Computed values

Q: What does HSE06 give for LuO (P63/mmc)?
A: The density of states within about 0.2 eV of the Fermi energy is 0.327 states/eV per atom and the mean Fermi velocity ⟨v_F⟩ is 5.787 10⁵ m/s.

Q: What does CHGNet 0.3.0 (machine-learned potential) give for LaYRu2Co2B4 (#21) (under uniaxial strain of +1.5% in the [100] direction, other dimensions fixed)?
A: The E(ε) − E(0) is 1.534 meV per atom and the longitudinal stress in uniaxial tension (+) or compression (−) is 2.333 GPa.